interstitial C at an asymmetric Σ75 (3 -4 0)/(2 -11 10) GB in fcc Cu, 52.2°, site ranked 2 of 70 from the most stable by a learned potential, 1.04 solute atoms per nm² by r²SCAN → smallest distance between an carbon atom and any copper atom 1.97 angstrom, QTAIM (Bader) atomic charge of the C solute -1.04 e, Voronoi atomic volume at the carbon solute 7.7 Å3
amorphous In-Ga-Zn-O (In:Ga:Zn = 2:2:1), Ga atom (bonded to 4 O at 1.82 to 1.87 Å) (the higher in coupling of 2 such), defect-free, quenched sample 8 by HSE06 on r²SCAN geometries (remark: such values missed their lab check; a learned potential made the glass) → ⁷¹Ga C_Q 20.2 MHz
gas-phase reaction HfPh4 → HfPh3 + Ph by r²SCAN-D4//PBE0-D3(BJ) (remark: not checked against measurements) → bond strength as the dissociation enthalpy at T = 298 K 354.7 kJ mol⁻¹
germanium (space group Fd-3m) substitutionally doped with phosphorus to 8.1×10²⁰ atoms/cm³ (1.85 atomic percent), periodic array of neutral dopants, at the undoped r2SCAN lattice, no spin-orbit coupling, conduction band edge taken at L by r²SCAN (remark: not checked against measurements) → free electrons per dopant 1
a 2-atom Au cluster on bare ZrN(100), lowest form found, unreacted with the surface by r²SCAN+rVV10 (remark: this method missed its lab check) → binding energy per atom relative to isolated adatoms (positive = bound) 0.05 eV, ΔE for detaching one adatom to infinite separation on the surface 0.09 eV, E/atom above the bulk metal 0.26 eV, cohesive energy per atom of the adsorbed cluster, including its bonding to the surface, vs. free atoms (positive = bound) 3.56 eV
isolated Ir atom on suspended single-layer h-BN containing a V_B, strained 4% biaxially in tension, where it lands by r²SCAN+rVV10 → Bader charge on the Ir atom 0.91 e, Hirshfeld spin moment of Ir 0.00 μ_B, total spin magnetic moment 0 μ_B, shortest Ir–N distance d_min 1.91 angstrom
slab model of the orthorhombic Pca21 Hf0.5Zr0.5O2 (101) surface (free-standing, 7 cation layers), polar axis c, Hf and Zr in alternate planes, bare by HSE06 on r²SCAN+rVV10 geometries (remark: not checked against measurements; the k-mesh can miss a band edge) → ionisation energy of the positively polarised face 5.35 eV, ionization energy of the negative polar surface 7.39 eV, E_vac − E_CBM at the positive polar face 1.57 eV, EA (negative polar face) 3.60 eV, calculated energy gap (counting any surface states) 3.79 eV
isolated Ru atom on suspended single-layer h-BN containing a V_B, strained 4% biaxially in tension, where it lands by r²SCAN+rVV10 → Bader charge on the Ru atom 1.06 e, Hirshfeld spin moment of Ru 0.86 μ_B, total spin magnetic moment 1 μ_B, shortest Ru–N distance d_min 1.92 angstrom
amorphous In-Ga-Zn-O (In:Ga:Zn = 2:1:3), O atom (bonded to 1 In and 3 Zn; 3.16 Å from the defect) at an O vacancy (charge +2; the missing O was bonded to 1 In, 1 Ga and 2 Zn; nearest metals Zn at 1.8 Å, In at 2.1 Å, Zn at 2.5 Å, Ga at 2.7 Å and Zn at 3.1 Å) by r²SCAN (remark: such values missed their lab check; a learned potential made the glass; includes a lasting rearrangement of the glass) → ¹⁷O quadrupolar coupling constant C_Q 2.94 MHz, asymmetry η_Q of the quadrupole coupling tensor 0.89
CaAu5 (F-43m), r2SCAN structure by GGA-PBEsol → product of bulk resistivity and electron mean free path, ρ₀λ, for constant mean free path 19.9 ×10⁻¹⁶ Ω m²
intermediate in the gas-phase ligand-exchange reaction MoOCl4 + Al(C2H5)3 → MoO(C2H5)Cl3 + Al(C2H5)2Cl, singlet, with both the old and the new bonds, off the path by ωB97X-D3(BJ) → Mo–Cl distance (bond broken in the reaction) 2.48 angstrom, molybdenum-chlorine bond order from Mayer analysis for the bond that the reaction breaks 0.67, Al–C distance (bond broken in the reaction) 2.07 angstrom, aluminum-carbon bond order from Mayer analysis for the bond that the reaction breaks 0.62, r(Mo–C) for the bond made in the reaction 2.59 angstrom, Mayer bond order of the Mo–C bond formed in the reaction 0.45
bare C54-TiSi2(001), surface Si atom (bonded to 2 Si and 4 Ti, and to Pt of the adsorbate; level with the adsorbate-free surface's top heavy atom; one of 2 alike) beside reacted Pt(MeCp)Me3 (split into C3H9Pt (on Si and Ti) and C6H7 (on Ti)), coverage 0.64 per nm² by r²SCAN on r²SCAN+rVV10 geometries (remark: the thin slab distorts; the surface is metastable, as it has a lower form; other products may be lower) → Si Bader charge (ground state) -0.23 e, Bader charge of Si with the core hole (hole charge included) -0.89 e, spread of initial-state Si 2p3/2 binding-energy shifts over like sites (maximum minus minimum) 0.26 eV
CH3C(CH2)NH* dissociation to CH3C(CH2)N* + H* on the NiSi(111) surface exposing both Ni and Si by r²SCAN+rVV10//rev-vdW-DF2 (remark: the same calculation in rev-vdW-DF2 missed its lab check) → intrinsic activation energy of the surface step, from the adsorbed reactant 1.52 eV
O vacancy in freestanding monolayer SnO by rev-vdW-DF2 (remark: such values missed their lab check) → donor level (+/0) above E_v 1.03 eV, donor level (+/0) below E_c 2.02 eV, vacuum-referenced (+1/0) charge transition level -4.55 eV, acceptor level (0/−) above E_v 2.83 eV, acceptor level (0/−) below E_c 0.21 eV, vacuum-referenced (0/-1) charge transition level -2.75 eV
CH3CHCH* dissociation to CH3CCH* + H* on the TiN(100) surface exposing both N and Ti by RPBE//rev-vdW-DF2 → intrinsic activation energy of the surface step, from the adsorbed reactant 1.72 eV
clean (110) surface of molybdenum, reaction MoOCl4 → MoOCl3* + Cl* at a full inhibitor layer of acetic acid (bound by AcOH → C2H3O* + O* + ½ H2; 3.9 per nm²), 1.54 nm² cell by r²SCAN+rVV10 (remark: not checked against measurements; other bonds change too) → reaction energy with the products still adsorbed, referenced to the separated reactants -3.49 eV
gaseous WCl4(NH2)⁺, singlet, cation of: amidotetrachlorotungsten by ωB97X-D3(BJ) → minimum W–Cl distance between central atom and ligand 2.199 angstrom, longest W(center)–Cl(ligand) distance 2.233 angstrom, W–N distance 1.901 angstrom, minimum Cl-W-Cl angle 93 degrees, max. bond angle Cl-W-Cl 168 degrees, min ∠Cl-W-N 84 degrees
wurtzite GaN, pair made of a gallium vacancy and an oxygen dopant on a nitrogen site, charge -1, spin 1/2, about C1 symmetry, nucleus: N with 4 Ga at 1.94 to 1.96 Å, 2.97 Å from the atom with the most spin by HSE → ¹⁴N principal hyperfine coupling constant (smallest in magnitude) 2.50 MHz, nitrogen-14 hyperfine interaction tensor eigenvalue with the middle absolute value 2.51 MHz, largest-magnitude principal value of the ¹⁴N hyperfine tensor 8.44 MHz, core polarisation term of the ¹⁴N isotropic HFCC -1.85 MHz
clean (110) surface of tungsten, reaction MoOCl4 → MoOCl3* + Cl* at a full inhibitor layer of butylphosphonic acid (bound by BuPO3H2 → PC4H10O3* + ½ H2; 5.4 per nm²), less one molecule per cell,, 1.48 nm² cell by r²SCAN+rVV10 (remark: the inhibitors move aside, over an unknown barrier; the reference layer relaxed to a lower form) → interatomic distance between the reacting molybdenum and chlorine atoms at the transition state 3.22 angstrom, interatomic distance between the reacting molybdenum and tungsten atoms at the transition state 3.25 angstrom, interatomic distance between the reacting chlorine and tungsten atoms at the transition state 4.90 angstrom
slab model of the orthorhombic Pca21 HfO2 (011) surface (free-standing, 8 cation layers), polar axis c, with 4 H2O taken up on each face per 37 Å² cell by one-shot HSE06 on r²SCAN+rVV10 orbitals and geometries (remark: not checked against measurements; some molecules are loosely bound and turn easily; sensitive to the arrangement of H; the k-mesh can miss a band edge) → ionisation energy of the positively polarised face 5.43 eV, ionization energy of the negative polar surface 6.75 eV, E_vac − E_CBM at the positive polar face 0.95 eV, EA (negative polar face) 2.27 eV, calculated energy gap (counting any surface states) 4.48 eV
gas-phase dissociative ionization e⁻ + TiCl2(NMe2)2 → TiCl(NMe2)2⁺ + Cl + 2 e⁻ by r²SCAN-D4//ωB97X-D3(BJ) (remark: not checked against measurements) → thermodynamic energy threshold E_thr at 0 K 11.03 eV
amorphous In-Ga-Zn-O (In:Ga:Zn = 3:1:2), Ga atom (bonded to 5 O at 1.82 to 2.12 Å), defect-free, quenched sample 1 by r²SCAN with semicore states (remark: such values missed their lab check; a learned potential made the glass) → ⁷¹Ga C_Q -19.0 MHz
bare NiAl(110) surface, surface Al atom (bonded to 6 Ni and 3 Al, and to F of the adsorbate; 0.1 Å above the adsorbate-free surface's top heavy atom) beside reacted WF6 (split into F5W (on Al and Ni) and F (on Al)), coverage 1.08 per nm² by r²SCAN ΔSCF on r²SCAN+rVV10 geometries (remark: its lab check passed, but had no case like this; its calibration, in a metal, may not carry over; other products may be lower) → Al 2p3/2 core-level binding energy (CLBE, Fermi-level reference, aligned to one measured peak) 72.93 eV
H/Si(100)-(2×1) at one H per dimer atom, reaction Si-H* + SiCl4 → Si-Cl* + SiHCl3, 1.18 nm² cell by optB88-vdW//r²SCAN+rVV10 (remark: r2SCAN+rVV10 missed its lab check on barriers) → activation barrier relative to the adsorbed state 1.56 eV, energy of the transition state with respect to the separated reactants 1.13 eV
aqueous cleavage of the Si-H bond of Si(SiH3)(CH3)(OH)-H (a cluster model of silicon with carbon) by water, 3 further explicit waters, in pure water, associative path by LC-ωPBE-D3(BJ)/SMD//B3LYP-D4 (remark: this method missed its lab check; in ωB97M-V/SMD it lies below a neighboring minimum, so is no barrier from that side) → Gibbs free energy of the first transition state (Si-O bond formation and H transfer) relative to the separated reactants at 25 °C 107.0 kJ mol⁻¹
aqueous cleavage of the Si-N bond of Si(OPO(OH)2)(OH)2-NHSiH3 (a cluster model of nitride in phosphoric acid) by HF, 3 further explicit waters, etchant at 1 mol/L, associative path by PBE0-D3(BJ)/SMD//B3LYP-D4 (remark: this method missed its lab check; ωB97M-V's Si-N barriers are far below those from measured etch rates) → Gibbs energy of activation at 25 °C taken as the largest increase from the reactants or any preceding minimum 32.5 kJ mol⁻¹, log10 k (Eyring, per bond, k in s⁻¹, 25 °C, 1 M etchant) 7.1
layer of atomic O on the Ni-terminated δ-Ni2Si(100) surface, axes b < a < c, 5.7 O atoms/nm² by BEEF-vdW on rescaled rev-vdW-DF2 geometries (remark: the same calculation in rev-vdW-DF2 missed its lab check on pure metals; the clean slab may be magnetic; metastable, as a structure with a displaced host atom lies lower) → mean adsorption energy per O atom (O taken from gaseous H2O minus H2, negative if exothermic) -0.13 eV
a shorted capacitor of tetragonal (P42/nmc) HfO2 (100) between Mo(110) electrodes, 8 cation planes thick, clamped to the polar phase's lattice, pseudocubic indices, fourfold axis in the plane along the polar phase's long axis, bcc Mo strained to fit the film, abrupt single-domain model by RPBE on r²SCAN+rVV10 geometries (remark: the same calculation in HSE06 missed its lab check) → average electron Schottky barrier of the top and bottom interfaces 1.36 eV, (Φ_p,top + Φ_p,bottom)/2 3.30 eV
P–Ir pair (neutral atoms, isolated), lowest electronic state found, the interaction energy over the bare nuclei's repulsion by scalar-relativistic r²SCAN (remark: not checked against measurements) → interatomic screening function at 0.6 Å separation 0.0323, interatomic screening function at 0.7 Å separation 0.0222, interatomic screening function at 0.8 Å separation 0.0155
gas-phase reaction e + SiF2ClBr → SiFClBr + F⁺ + 2e by r²SCAN-D4//ωB97X-D3(BJ) (remark: not checked against measurements) → thermodynamic energy threshold E_thr at 0 K 24.04 eV
e + AlH(PH3) → PH3 + AlH+ + 2e (dissociative ionization, gas phase) by B2GP-PLYP-D3(BJ)//ωB97X-D3(BJ) (remark: not checked against measurements) → thermodynamic energy threshold E_thr at 0 K 8.36 eV
aqueous cleavage of the Si-O bond of Si(OSi(OH)3)(OH)2-OSi(OH)3 (a cluster model of SiO2) by HF with H3O⁺, 3 further explicit waters, etchant at 1 mol/L, its parts already together, associative path by ωB97M-V/SMD//B3LYP-D4 (remark: this method missed its lab check) → ΔE_elec of the adduct intermediate Int3 vs. separated reactants -51.5 kJ mol⁻¹, E_elec rel. to isolated reactants (TS4, Si-O breaking) -48.7 kJ mol⁻¹, electronic energy of the post-reaction complex with respect to the separated reactants -80.6 kJ mol⁻¹